Simulation summary

We ran rev-vdW-DF2 on ZrPt$_3$TeSe$_7$ (P3m1, no. 156) (under an applied pressure of 1 GPa) and found that its DOS within ~0.4 eV of E$_F$ is 0.317 states/eV per atom.